Sn2Ca2SeS3 (space group I4/mmm) was studied in r2SCAN+rVV10, where its density equals 4.20 g cm⁻³, its decomposition energy ΔEd (compound minus competing phases) equals 60 meV per atom, its cohesive energy per atom equals 4.34 eV per atom and its total density of states (TDOS) at EF equals 0.00 per eV per atom.

Within r²SCAN, VTi2C3 (space group C2/m) is found to have a magnetic moment of 0.00 μ_B/atom.

rock-salt MgTe was studied in r2SCAN+rVV10, where its density equals 4.84 g cm⁻³, its decomposition energy ΔEd (compound minus competing phases) equals 42 meV per atom and its cohesive energy per atom equals 3.13 eV per atom. When MgTe (hexagonal, P63mc) is measured, the density is 3.86 g/cm³. When MgTe (phase not stated) is measured, the cohesive energy is 132 kcal/mol (four-coordinate structure).

Within HSE, chalcopyrite CdSiSb2 is found to have a calculated direct band gap of 0.88 eV, a calculated fundamental gap including spin–orbit effects of 0.72 eV, a density of 5.27 g cm⁻³ and a decomposition energy ΔEd (compound minus competing phases) of 67 meV per atom.

Within OFR2, AlTiIr2 (space group I4/mmm) is found to have a magnetic moment of 0.00 μ_B/atom.

Within r²SCAN, the (101) facet of AuCa3 (space group Pnma) is found to have a surface energy γ of 0.61 J/m^2.

Within HSE, AmF2 (space group Pnma) is found to have a calculated direct band gap of 1.74 eV.

Au3Fe10Mn3N14 (space group R-3m) was studied in r²SCAN, where its rigidity modulus equals 62 GPa and its E-modulus equals 165 GPa.